Simulation summary

crystal, space group, theory, electron effective mass [mₑ]
cubic ZrOS, -, r2SCAN, 1.30
rhombohedral YK2RbCl6, "R3, no. 146", r2SCAN+rVV10, 12.00